TiN(111) with a mixed O/OH termination (O:OH = 2:1) filling all sites of the next N layer, F atom (in HF, which has no bond to the surface; bonded to H; donating an H bond to O) of reacted hexafluorobutadiene (split into C4HF5 (with H from the slab, with no bond to the surface) and HF (with H from the slab, with no bond to the surface)), adsorbed at a surface density of 1.08 × 10¹⁴ per cm² by PBEsol ΔSCF on r²SCAN+rVV10 geometries (remark: its lab check passed, but had no case like this; an idealized termination; other products may be lower) -> EB(F 1s) (EF = 0, calibrated to one experimental line) 685.26 eV
a-In–Ga–Zn–O with cation ratio In:Ga:Zn = 1:1:2, metal atom (of those within 4 Å) whose 1s level changes most at interstitial H (charge +1) by r²SCAN ΔSCF (remark: not checked against measurements; a learned potential made the glass; some sites include a lasting rearrangement of the glass) -> 1-standard-deviation spread of the In 3d XPS chemical shift over the 4 sites at which that atom is indium 0.11 eV, 1-standard-deviation spread of the Zn 2p XPS chemical shift over the 12 sites at which that atom is zinc 0.31 eV
bare (0001) surface of α-Al2O3, band of the Al-O stretch of O bonded to two Al and Hf (mixed with the skeletal bend at Al bonded to six O; one mode per cell) at the reacting site after the step HfCl4 → HfCl3* + Cl*, 1.4 nm² per periodic cell by DFT (PBEsol) (remark: such values missed their lab check in r2SCAN+rVV10; the product may have lower forms; less sure, as it couples to atoms that were held) -> vibrational frequency in the harmonic approximation 722 cm-1
wurtzite AlN in P63mc, interstitial O, charge -1, spin 1/2, about Cs symmetry, nucleus: Al with 4 N at 1.77 to 1.91 Å, 1.77 Å from the atom with the most spin by DD-PBE0 on HSE06 geometries (remark: this charge is never the stable one) -> net unpaired spin inside the atomic Voronoi polyhedron -0.001 electrons
anion dissociation (AlH2(CF3)⁻ → AlH(CF3) + H⁻, gas phase) by ωB97M-V//ωB97X-D3(BJ) (remark: not checked against measurements) -> dissociation energy D_0 3.79 eV
MoCl_ads → Mo_ads + Cl_ads on the (321) surface of molybdenum by rev-vdW-DF2 -> molybdenum-chlorine distance in the activated complex (bond being broken) 2.88 Å, imaginary frequency of the transition state (magnitude, rigid slab) 97 cm-1, Bader charge on the adsorbate in the transition state (net) -0.58 e, ZPE correction to the forward barrier -0.01 eV
the reaction Ti(CH3CH(CH3)O)4(g) + 3/2 [AlI3]2(g) + 5/2 H2(g) → Al3Ti(s) + 4 CH3C(CH3)O(g) + 9 HI(g) by RPBE//rev-vdW-DF2 (remark: this method missed its lab check, putting depositions too far uphill) -> electronic reaction energy ΔEr 13.38 eV, reaction free energy at 200 °C with each gas at 1 bar 6.51 eV, reaction free energy at 300 °C with each gas at 1 bar 5.28 eV, reaction free energy at 400 °C with each gas at 1 bar 4.07 eV
surface-bound Mo(HBr)(NH) on (001)-oriented, Mo/N-terminated beta-phase Mo2N by rev-vdW-DF2 -> minimum Mo(ads)-Mo(surf) bond distance 2.43 Å, d(N_ads–Mo_surf), shortest 2.16 Å, d_Mo–Br of the adsorbed species 2.59 Å, d_Br–H of the adsorbed species 1.50 Å, d_Mo–N of the adsorbed species 1.93 Å, d_N–H of the adsorbed species 1.02 Å
monoclinic Ga2O3, O self-interstitial (O_{i}), charge 0, at a 3-fold site of O, C1 symmetry, local vibrational mode: the only one, mainly a stretch of O-O by RPBE at r²SCAN's lattice (remark: its lab check passed, but had no case like this) -> vibrational frequency in the harmonic approximation 980 cm-1
the gas-phase ion-pair formation e⁻ + SiH(NEt2) → Si(NEt2)⁺ + H⁻ + e⁻ by B2GP-PLYP-D3(BJ)//ωB97X-D3(BJ) (remark: not checked against measurements) -> 0 K thermochemical threshold energy 8.67 eV
a-In–Ga–Zn–O with cation ratio In:Ga:Zn = 3:1:2, In atom (neighbours O at 2.04, 2.15, 2.16 and 2.29 Å; H at 1.85 Å; nearest metal In at 3.22 Å; 1.85 Å from the defect) at an O vacancy holding one H (charge +1; as H on metal; the missing O was bonded to 2 In, 1 Ga and 1 Zn; nearest metals In at 2.0 Å, In at 2.2 Å, Ga at 2.3 Å, Zn at 2.9 Å and Ga at 3.3 Å) by HSE06 on r²SCAN geometries (remark: such values missed their lab check, which had only other elements; a learned potential made the glass) -> ¹¹⁵In quadrupolar coupling constant C_Q 181 MHz, quadrupolar asymmetry 0.39
alpha-Si3N4 in P31c, Cd on Si's site, on the 6c site with 4 N neighbours at a mean 1.73 Å by hybrid DFT (HSE06) -> emission bandwidth at 300 K for electron capture by a center of charge -1 0.68 eV
an O vacancy in a stack of amorphous HfO2 and amorphous SiO2 between TiN(001) electrodes with 1.7 more O per nm², 2.1 Å from the electrode's outer plane at interface 1 (with the amorphous HfO2), at a site bonded to 2 Hf + 1 Ti, 8.6×10¹³ per cm² by DFT (r2SCAN) (remark: one site in one model; the defect moves or rebonds away from this site; only its sign was checked against measurements) -> change in the barrier to electrons at the gate electrode (positive when the effective work function goes up) 0.03 eV
gas-phase dissociative electron attachment e⁻ + Pt(MeCp)Me → PtMe⁻ + MeCp by B2GP-PLYP-D3(BJ)//ωB97X-D3(BJ) (remark: not checked against measurements; a ground state's spin is unsure) -> 0 K thermochemical threshold energy 1.15 eV
protonolysis reaction WF6(g) + N2H4(g) → W(NH2NH)F5(g) + HF(g) by transition-state theory with Eckart tunneling on ωB97M-V//ωB97X-D3(BJ) (remark: this method missed its lab check on rates) -> log10 per-collision reaction probability (HPL, 100 °C) -15.5, log10 per-collision reaction probability (HPL, 200 °C) -13.2, log10 per-collision reaction probability (HPL, 300 °C) -11.7, log10 per-collision reaction probability (HPL, 400 °C) -10.6
mixed-dimer (2×4) reconstruction of clean InP(001), neutral Mg atom on In's site, in-plane supercell area 2.77 nm² by rev-vdW-DF2//r²SCAN+rVV10 (remark: r2SCAN+rVV10 missed its lab check) -> surface segregation energy from the 6th atomic layer, negative if favorable 0.27 eV, segregation energy from the sixth atomic layer to the second atomic layer (a fourfold site next to one cation) (negative if favourable) -0.04 eV, segregation energy from the sixth atomic layer to the second atomic layer (a fourfold site next to two cations) (negative if favourable) 0.13 eV, segregation energy from the sixth atomic layer to the second atomic layer (a threefold site next to one cation) (negative if favourable) -0.09 eV, segregation energy from the sixth to the fourth atomic layer, negative if favourable -0.20 eV
rutile TiO2 in P42/mnm, interstitial H, charge 0, spin 1/2, about C1 symmetry, nucleus: Ti with 6 O at 1.90 to 2.01 Å, 3.56 Å from the atom with the most spin by PBEsol on HSE06 geometries (remark: hardly checked against measurements for such a metal; much of the isotropic part may be the PAW potential's error; the orbital term is left out, and may be large) -> ⁴⁷Ti isotropic hyperfine coupling constant -1.39 MHz
silanol-terminated α-quartz SiO2(0001) slab (geminal SiOH: 9.7 nm⁻²), Al atom (bonded to 3 C, and to O of the surface) of intact adsorbed AlMe3, adsorbed at a surface density of 0.70 × 10¹⁴ per cm² by HSE06 ΔSCF on r²SCAN+rVV10 geometries (remark: not checked against measurements) -> ΔBE(Al 2p3/2) vs. Al bonded to 3 C in AlMe3(g) -1.46 eV
wurtzite-structure GaN with 8.33% of its cation sites occupied by Y, (0001) film, -3% biaxial strain, one Ga44Y4N48 SQS by DFT (r2SCAN) (remark: not checked against measurements) -> a lattice parameter 3.142 Å, lattice parameter c 5.324 Å
Ir3YB2 in P6/mmm, #191, r2SCAN-relaxed structure by r²SCAN+SOC + Boltzmann transport with a constant relaxation time (remark: the same calculation in r2SCAN missed its lab check on Hall coefficients for a constant mean free path; so anisotropic that a polycrystal's value can lie far from the mean) -> ordinary low-field Hall coefficient RH for B ∥ a at 295 K (negative for electrons) 4.09 ×10⁻¹⁰ m³/C, 295 K low-field ordinary Hall coefficient (B along c, electrons negative, holes positive) -0.185 ×10⁻¹⁰ m³/C, ordinary ⟨RH⟩ (295 K, B → 0, orientation average) 2.67 ×10⁻¹⁰ m³/C
SiClCH3* → CH3* + SiCl* on Si-terminated C54-TiSi2(111) by r²SCAN+rVV10//rev-vdW-DF2 (remark: not checked against measurements) -> energy of reaction with all species adsorbed separately 0.47 eV
cubic GaP, Na diffusing interstitially, path: the lowest for long-range travel, charge +1 by hybrid DFT (HSE06) (remark: a rival form or path lies close; not checked against measurements) -> migration volume (positive if pressure raises the barrier) 5.0 Å^3, ∂Em/∂ε_biax in the (001) plane, tensile strain positive -31 meV/%, min. dE_m/dε over orientations (uniaxial stress ∥ [110], tensile ε > 0) -49 meV/%, upper limit over orientations of the slope of hopping barrier versus tensile strain, uniaxial loading along [110] 18 meV/%
bare Cu(111), reaction acetone → C3H5O* + H* (by C-H scission), 0.88 nm² cell, gas at 10 Pa by transition-state theory on optB88-vdW//r²SCAN+rVV10 (remark: r2SCAN+rVV10 missed its lab check on sticking probabilities) -> Arrhenius activation energy referenced to the adsorbed state at 250 °C 0.88 eV, log10 of the rate constant from the adsorbed state in s⁻¹ at 250 °C 2.9, log10 of the rate constant of the reverse reaction in s⁻¹ at 250 °C 8.1, log10 of the reactive sticking coefficient at 250 °C -8.9
isolated neutral Co–Se atom pair, state: lowest found, energy reference: free atoms by scalar-relativistic Hartree-Fock (remark: not checked against measurements) -> interatomic potential energy U(r) at r = 2 Å 0.213 eV
a Si dangling bond (backed by three N) with added S near the interface of SiO2 on Si3N4, 2.0 Å into the amorphous Si3N4 from interface 1 by TASK (remark: one site in one model; the glass itself may hold the carrier; a lower structure may be missing; the passivant also bonds to other atoms; the same calculation in HSE06 missed its lab check) -> Et − Ev (+1/0), a-Si3N4 0.15 eV
gaseous ZnCl(OtBu), name: (tert-butoxo)chlorozinc by PBE0-D3(BJ)//ωB97X-D3(BJ) (remark: not checked against measurements) -> IP_vert 9.47 eV, adiabatic ionization energy 9.07 eV, adiabatic electron affinity 0.79 eV, vertical electron detachment energy of the anion 2.13 eV
[B(C6H4O2)(OH)2]⁻ anion in water, tetrahedral, singlet, ligand bound by 2 phenolic O; ligand, in any protonation state: catecholate by ωB97M-V/SMD//B3LYP-D4 with no outer waters -> energy of the highest occupied molecular orbital -7.677 eV, LUMO eigenvalue (state may have diffuse character) 0.844 eV, continuum solvation energy -255.1 kJ mol⁻¹, dipole moment about the center of mass 6.73 D
gaseous Ru(allyl)I(CO)⁻, doublet, anion of: (allyl)(carbonyl)iodoruthenium by ωB97X-D3(BJ) -> shortest Ru–C bond length (central atom to ligand) 1.847 Å, largest Ru–C separation between centre and ligand 2.228 Å, ruthenium–iodine distance 2.690 Å, ∠C–Ru–I 98 degrees, C-Ru-allyl angle 130 degrees, I-Ru-allyl angle 131 degrees
a-In–Ga–Zn–O with cation ratio In:Ga:Zn = 3:1:1, O atom (bonded to 2 In, 1 Ga and 1 Zn; 3.42 Å from the defect) at an O vacancy holding one H (charge +1; as H on metal; the missing O was bonded to 1 In and 3 Zn; nearest metals In at 2.0 Å, Zn at 2.1 Å, Zn at 2.2 Å, Zn at 2.7 Å and Zn at 3.2 Å) by DFT (r2SCAN) (remark: such values missed their lab check; a learned potential made the glass) -> nuclear quadrupole coupling constant C_Q of ¹⁷O 2.68 MHz, quadrupolar asymmetry 0.44
InGaZnO4 quenched into the amorphous state at 3 K ps⁻¹, O atom (bonded to 2 In and 1 Ga; 2.68 Å from the defect) at interstitial H (charge -1; as a hydroxyl; nearest metals Ga at 2.4 Å, Zn at 2.6 Å, Ga at 2.6 Å, In at 2.7 Å and In at 2.9 Å) by LAK on r²SCAN geometries (remark: such values missed their lab check; a learned potential made the glass; metals trap two of the electrons, and in HSE06 such forms are almost never as stable as charge +1; includes a lasting rearrangement of the glass) -> nuclear quadrupole coupling constant C_Q of ¹⁷O 4.96 MHz
amorphous Si36O75H6 cell representing SiO2 with one OH per six silicon atoms, one Ne atom, saddle-point configuration at one amorphous cell's Si12O12 ring bottleneck, nearest atom 2.45 Å from the center in the gas-free matrix, minimum penetrant–matrix distance Ne–O 2.58 Å by r²SCAN+rVV10 (remark: the glass is a bond-switching model) -> net charge on the Ne atom by Bader partitioning -0.02 e, Δr_max of the host atoms 0.13 Å, host strain energy 0.03 eV
abstraction reaction MoF6 + SiCl3 → MoF5 + SiCl3F in the gas phase by PW6B95-D3(BJ)//ωB97X-D3(BJ) (remark: the same calculation in ωB97M-V missed its lab check on transition metals' reaction enthalpies) -> enthalpy of reaction at 298 K -279.6 kJ mol⁻¹